Computed values

rMS-RPBEl gives BaSrCu2 (P4/mmm) a cell volume per atom of 29.4 Å³/atom.
DFT-PBEsol gives Sn5S3Se2 (#166) (at the lattice parameters of Pb5S3Se2) (remark: without LO-TO splitting) a highest optical phonon frequency at Γ of 202 cm^-1.
DFT (LDA) gives Hf3ZrCN3 (Pm-3m) a cell volume per atom of 11.4 Å³/atom.
hybrid DFT (HSE06) predicts that PbYAgS2Se (#63) has a formation enthalpy of -1.13 eV/atom.
optB86b-vdW predicts that Sc2MoAl2Ga (#12) (remark: doubtful: it includes the strain energy of another functional's geometry) has an alloy formation enthalpy from the R-3m parent compounds Sc2MoAl3 and Sc2MoGa3 of -6.760 meV per atom.
DFT-PBEsol gives scandium tantalate (ScTaO4) (#119) a directionally averaged hole effective mass (harmonic mean) of 1.746 mₑ, a G_Hill of 55.59 GPa, a Hill Young's modulus EH of 151.0 GPa, an elastic stiffness constant C11 of 396.5 GPa and an elastic stiffness constant C12 of 102.1 GPa.
DFT (LDA) gives ZrIr2Zn (#123) (-1.5% (110) biaxial strain) a cell volume per atom of 14.6 Å³/atom.
HSE12 predicts that Ag2HgGeSe3Te (#8) (at p = 4 GPa) has a calculated bandgap energy of 0.88 eV.
DFT (r2SCAN) predicts that SrCa2O3 (#71) has an electron effective mass m* of 0.41 mₑ.
DFT (r2SCAN) predicts that Na3TeF (#221) (at p = 6 GPa) has a static dielectric constant κ of 6.9.
PET-OMat-S (machine-learned potential) gives La2PtTe (#166) (remark: without LO-TO splitting) a highest optical phonon frequency at Γ of 135 cm^-1.
rVV10 gives ZrTiTe4 (C2/m) (+1.2% uniaxial strain along [100]) an electronic density of states near the Fermi level (within about 0.2 eV) of 0.412 states/eV per atom, a ΔE vs. the undeformed cell of 0.481 meV per atom and an axial stress under uniaxial loading (tensile positive) of 0.405 GPa.
r²SCAN+SOC gives Pb2SiGe3 (#8) (at p = 6 GPa) a cell volume per atom of 25.2 Å³/atom.
DFT-PBEsol predicts that magnesium orthosilicate (Mg2SiO4) (#164) (uniaxially strained by -2.4% along [1-100]) has a ΔE vs. the undeformed cell of 2.773 meV per atom and an axial stress under uniaxial loading (tensile positive) of -3.636 GPa.
PBEsol+D3(BJ) gives AuNO2F6 (#10) (at p = 2 GPa) a cell volume per atom of 11.8 Å³/atom.
HSE12s gives Mn2RhB2 (#65) (under +3% shear between [010] and [001]) a calculated bandgap energy of 0.00 eV.